Simulation summary

TiRhAl (space group P-62m, No. 189) was studied in DFT (r2SCAN), where its volume-normalised absorption cross-section of a small spherical particle in water over 400–700 nm equals 12 μm²/μm³ and its volume-normalised absorption cross-section of a small spherical particle in water over 700–1350 nm equals 3.4 μm²/μm³.
HoNiSn (space group P-62m, No. 189) was studied in DFT (r2SCAN), where its volume-normalised absorption cross-section of a small spherical particle in water over 400–700 nm equals 13 μm²/μm³ and its volume-normalised absorption cross-section of a small spherical particle in water over 700–1350 nm equals 3.4 μm²/μm³.
Within DFT (r2SCAN), NbV2B6 (space group P6/mmm, No. 191) is found to have a volume-normalised absorption cross-section of a small spherical particle in water over 400–700 nm of 18 μm²/μm³ and a volume-normalised absorption cross-section of a small spherical particle in water over 700–1350 nm of 4.3 μm²/μm³.
Within DFT (r2SCAN), Y2Rh4AlGe3 (space group P-4m2, No. 115) is found to have a volume-normalised absorption cross-section of a small spherical particle in water over 400–700 nm of 20 μm²/μm³ and a volume-normalised absorption cross-section of a small spherical particle in water over 700–1350 nm of 6.2 μm²/μm³.
TaCoRu (space group P63/mmc, No. 194) was studied in DFT (r2SCAN), where its volume-normalised absorption cross-section of a small spherical particle in water over 400–700 nm equals 8.2 μm²/μm³ and its volume-normalised absorption cross-section of a small spherical particle in water over 700–1350 nm equals 3.6 μm²/μm³.
Within DFT (r2SCAN), HfZr2AuN (space group P4/mmm, No. 123) is found to have a volume-normalised absorption cross-section of a small spherical particle in water over 400–700 nm of 13 μm²/μm³ and a volume-normalised absorption cross-section of a small spherical particle in water over 700–1350 nm of 5.2 μm²/μm³.
Ta6MoPt (space group I4/mmm, No. 139) was studied in DFT (r2SCAN), where its volume-normalised absorption cross-section of a small spherical particle in water over 400–700 nm equals 12 μm²/μm³ and its volume-normalised absorption cross-section of a small spherical particle in water over 700–1350 nm equals 3.8 μm²/μm³.
MgRh2Al2 (space group P4/mbm) was studied in DFT (r2SCAN), where its volume-normalised absorption cross-section of a small spherical particle in water over 400–700 nm equals 19 μm²/μm³ and its volume-normalised absorption cross-section of a small spherical particle in water over 700–1350 nm equals 7.2 μm²/μm³.
Within r²SCAN+rVV10, ZrTe2 (space group P63mc, No. 186) is found to have a volume-normalised absorption cross-section of a small spherical particle in water over 400–700 nm of 17 μm²/μm³ and a volume-normalised absorption cross-section of a small spherical particle in water over 700–1350 nm of 3.8 μm²/μm³.
Ca2Ni3Ga2 (space group C2/m) was studied in DFT (r2SCAN), where its volume-normalised absorption cross-section of a small spherical particle in water over 400–700 nm equals 23 μm²/μm³ and its volume-normalised absorption cross-section of a small spherical particle in water over 700–1350 nm equals 6.1 μm²/μm³.
TaSeS (space group P-3m1, No. 164) was studied in r²SCAN+rVV10, where its volume-normalised absorption cross-section of a small spherical particle in water over 400–700 nm equals 5.8 μm²/μm³ and its volume-normalised absorption cross-section of a small spherical particle in water over 700–1350 nm equals 2.9 μm²/μm³.
Within DFT (r2SCAN), Ca3NiCu2Al6 (space group R-3m) is found to have a volume-normalised absorption cross-section of a small spherical particle in water over 400–700 nm of 20 μm²/μm³ and a volume-normalised absorption cross-section of a small spherical particle in water over 700–1350 nm of 4.5 μm²/μm³.
Within DFT (r2SCAN), Zr6Co2Rh (space group Immm, No. 71) is found to have a volume-normalised absorption cross-section of a small spherical particle in water over 400–700 nm of 12 μm²/μm³ and a volume-normalised absorption cross-section of a small spherical particle in water over 700–1350 nm of 3.9 μm²/μm³.
Ho5Ni2Sb (space group I4/mcm, No. 140) was studied in DFT (r2SCAN), where its volume-normalised absorption cross-section of a small spherical particle in water over 400–700 nm equals 20 μm²/μm³ and its volume-normalised absorption cross-section of a small spherical particle in water over 700–1350 nm equals 5.9 μm²/μm³.
SrPd4P2 (space group Cmmm, No. 65) was studied in DFT (r2SCAN), where its volume-normalised absorption cross-section of a small spherical particle in water over 400–700 nm equals 22 μm²/μm³ and its volume-normalised absorption cross-section of a small spherical particle in water over 700–1350 nm equals 6.6 μm²/μm³.
YMgNiCu (space group F-43m, No. 216) was studied in DFT (r2SCAN), where its volume-normalised absorption cross-section of a small spherical particle in water over 400–700 nm equals 33 μm²/μm³ and its volume-normalised absorption cross-section of a small spherical particle in water over 700–1350 nm equals 5.8 μm²/μm³.
HfTi4Mn (space group C2/m, No. 12) was studied in DFT (r2SCAN), where its volume-normalised absorption cross-section of a small spherical particle in water over 400–700 nm equals 10 μm²/μm³ and its volume-normalised absorption cross-section of a small spherical particle in water over 700–1350 nm equals 3.9 μm²/μm³.
Within DFT (r2SCAN), TiSb (space group P213, No. 198) is found to have a volume-normalised absorption cross-section of a small spherical particle in water over 400–700 nm of 12 μm²/μm³ and a volume-normalised absorption cross-section of a small spherical particle in water over 700–1350 nm of 5.0 μm²/μm³.
Ca2NiRhGa (space group Imm2, No. 44) was studied in DFT (r2SCAN), where its volume-normalised absorption cross-section of a small spherical particle in water over 400–700 nm equals 20 μm²/μm³ and its volume-normalised absorption cross-section of a small spherical particle in water over 700–1350 nm equals 7.3 μm²/μm³.
Within DFT (r2SCAN), LaAu12Al6 (space group R-3m, No. 166) is found to have a volume-normalised absorption cross-section of a small spherical particle in water over 400–700 nm of 16 μm²/μm³ and a volume-normalised absorption cross-section of a small spherical particle in water over 700–1350 nm of 2.6 μm²/μm³.
Within r²SCAN+rVV10, AgSb (space group Cmcm, No. 63) is found to have a volume-normalised absorption cross-section of a small spherical particle in water over 400–700 nm of 18 μm²/μm³ and a volume-normalised absorption cross-section of a small spherical particle in water over 700–1350 nm of 2.6 μm²/μm³.
La2Rh5Zn2Sn (space group P4/mbm) was studied in DFT (r2SCAN), where its volume-normalised absorption cross-section of a small spherical particle in water over 400–700 nm equals 15 μm²/μm³ and its volume-normalised absorption cross-section of a small spherical particle in water over 700–1350 nm equals 5.7 μm²/μm³.
La4Mg3In (space group R-3m, No. 166) was studied in DFT (r2SCAN), where its volume-normalised absorption cross-section of a small spherical particle in water over 400–700 nm equals 18 μm²/μm³ and its volume-normalised absorption cross-section of a small spherical particle in water over 700–1350 nm equals 4.6 μm²/μm³.
Within r²SCAN+rVV10, La4RhPSe2 (space group P2/m, No. 10) is found to have a volume-normalised absorption cross-section of a small spherical particle in water over 400–700 nm of 12 μm²/μm³ and a volume-normalised absorption cross-section of a small spherical particle in water over 700–1350 nm of 8.7 μm²/μm³.
VFeNi2 (space group P4/mmm, No. 123) was studied in DFT (r2SCAN), where its volume-normalised absorption cross-section of a small spherical particle in water over 400–700 nm equals 8.5 μm²/μm³ and its volume-normalised absorption cross-section of a small spherical particle in water over 700–1350 nm equals 2.5 μm²/μm³.
La3Rh2In3Ge (space group P-62m, No. 189) was studied in DFT (r2SCAN), where its volume-normalised absorption cross-section of a small spherical particle in water over 400–700 nm equals 13 μm²/μm³ and its volume-normalised absorption cross-section of a small spherical particle in water over 700–1350 nm equals 4.7 μm²/μm³.
Within r²SCAN+rVV10, Ba2RhPtN (space group P4/mmm, No. 123) is found to have a volume-normalised absorption cross-section of a small spherical particle in water over 400–700 nm of 18 μm²/μm³ and a volume-normalised absorption cross-section of a small spherical particle in water over 700–1350 nm of 5.3 μm²/μm³.
Within DFT (r2SCAN), BaRh4Ge6 (space group I-42m, No. 121) is found to have a volume-normalised absorption cross-section of a small spherical particle in water over 400–700 nm of 10 μm²/μm³ and a volume-normalised absorption cross-section of a small spherical particle in water over 700–1350 nm of 3.4 μm²/μm³.
Mg2Co (space group I4/mcm, No. 140) was studied in DFT (r2SCAN), where its volume-normalised absorption cross-section of a small spherical particle in water over 400–700 nm equals 15 μm²/μm³ and its volume-normalised absorption cross-section of a small spherical particle in water over 700–1350 nm equals 7.6 μm²/μm³.
Ti3Mn2Au (space group P4/mmm, No. 123) was studied in DFT (r2SCAN), where its volume-normalised absorption cross-section of a small spherical particle in water over 400–700 nm equals 16 μm²/μm³ and its volume-normalised absorption cross-section of a small spherical particle in water over 700–1350 nm equals 5.8 μm²/μm³.
Within DFT (r2SCAN), Ag4Ga (space group I4/m, No. 87) is found to have a volume-normalised absorption cross-section of a small spherical particle in water over 400–700 nm of 21 μm²/μm³ and a volume-normalised absorption cross-section of a small spherical particle in water over 700–1350 nm of 1.6 μm²/μm³.
FeNi (space group I41/amd) was studied in DFT (r2SCAN), where its volume-normalised absorption cross-section of a small spherical particle in water over 400–700 nm equals 14 μm²/μm³ and its volume-normalised absorption cross-section of a small spherical particle in water over 700–1350 nm equals 4.9 μm²/μm³.